With DFT (r2SCAN), we obtain for a Ga atom (bonded to 4 O; 3.74 Å from the defect) at interstitial H (charge +1; as a hydroxyl; nearest metals Zn at 2.4 Å, Ga at 2.5 Å, Ga at 2.5 Å, In at 2.7 Å and In at 2.8 Å) in amorphous mixed oxide of indium, gallium and zinc in the atomic proportions 1:4:1 (remark: such values missed their lab check; a learned potential made the glass) a C_Q (e²qQ/h) of ⁷¹Ga of 16.5 MHz and a quadrupolar asymmetry parameter η_Q of 0.62. With HSE06 on r2SCAN geometries, we obtain for an O atom (bonded to 1 Ga and 2 Zn; 3.74 Å from the defect) at interstitial H (charge -1; as a hydroxyl; nearest metals Zn at 2.3 Å, Zn at 2.4 Å, In at 3.0 Å, Ga at 3.0 Å and In at 3.0 Å) in amorphous InGaZnO₄ quenched at 270 K/ps (remark: such values missed their lab check; a learned potential made the glass; metals trap two of the electrons, and in HSE06 such forms are almost never as stable as charge +1) a ¹⁷O QCC (C_Q) of 5.44 MHz. With PBEsol on r2SCAN geometries, we obtain for palladium on the carbon site in CTa₂ in P3̄m1, #164 (rich limits set by the pure elements or spontaneous vacancies, ignoring other compounds) (remark: not checked against measurements) a solution energy of Pd under Ta-rich conditions, relative to bulk Pd of 4.76 eV and a solution energy of Pd under C-rich conditions, relative to bulk Pd of 6.76 eV. Calculations on w-ZnO:Ca with Ca at 8.33% of cation sites ((0001) film at -2% biaxial strain, one quasi-random Zn44Ca4O48 cell, lowest unconstrained path found for polarization reversal in 48 formula units) with HSE06 on r2SCAN+rVV10 geometries yield a calculated E_g (at the transition state) of 2.73 eV. Calculations on a surface O atom (bonded to 2 Hf, and to Mo of the adsorbate; 0.1 Å below the adsorbate-free surface's top heavy atom) beside intact adsorbed MoF6 on aminated (001) surface of monoclinic HfO₂ with 3.8 bridging NH₂ and 3.8 bridging OH groups per nm² (coverage 0.95 per nm²) with r2SCAN ΔSCF on r2SCAN+rVV10 geometries (remark: its lab check passed, but had no case like this; the surface is metastable, as it has a lower form; at best metastable, as a reacted form is lower; less sure, as electrons probably drifted into a level that the hole pulls down) yield an O 1s binding energy (referenced to the vacuum level of the adsorbate-free surface, calibrated to one measured line) of 536.01 eV, an O 1s chemical shift referenced to the substrate's own O 1s line of 1.30 eV and a core-hole screening contribution to the O 1s BE shift relative to the substrate signal of -0.18 eV. Calculations on the etch step (*Ge)2(*GeH)Ge(OH) + HF(g) → (*Ge)2(*GeH)GeF + H2O(g) (HF replacing OH) on (100) face of germanium in the 2×1 reconstruction, with each dimer passivated by one OH and one H and OH confined to one side of the row (at the Ge that starts bonded to O at 1.80, Ge at 2.44, Ge at 2.45 and Ge at 2.52 Å, whose 1.80 Å bond breaks, 1.28 nm² cell) with r2SCAN+rVV10 (remark: its k-points omit Γ, so the gap may be too wide) yield an energy of the highest occupied state of the initial slab, referenced to vacuum of -5.08 eV, a vacuum-referenced lowest unoccupied eigenvalue of the slab prior to the step of -3.68 eV and a vacuum-referenced energy of the slab's highest occupied state after reaction and desorption of any volatile product of -5.34 eV. Calculations on gaseous Hf(OMe)4(OMe2) (name: (dimethyl ether)tetramethoxohafnium) with G0W0@ωB97X-D3(BJ)//ωB97X-D3(BJ) (remark: not checked against measurements) yield an electron binding energy of occupied level 19, numbered downward from the highest with degenerate levels taken together of 29.4 eV and an electron binding energy of occupied level 20, numbered downward from the highest with degenerate levels taken together of 32.6 eV. With ωB97X-D3(BJ), we obtain for the transition state of the gas-phase protolysis Rh(hfac)(CO)2 + (CH3)2NNH2 → Rh(CH3N(CH3)NH)(CO)2 + Hhfac (singlet path, step 1 of 2; Hhfac: hexafluoroacetylacetone (enol), hfac: hexafluoroacetylacetonate) a Rh-O internuclear distance for the bond broken in going from reactants to products of 2.51 Å, a Rh–O Mayer BO (bond cleaved in the reaction) of 0.21, a H-N internuclear distance for the bond broken in going from reactants to products of 1.02 Å, a H–N Mayer BO (bond cleaved in the reaction) of 0.92, a distance between the Rh and N atoms that become bonded in the reaction of 2.09 Å and a Rh-N Mayer bond order (bond formed by the reaction) of 0.59.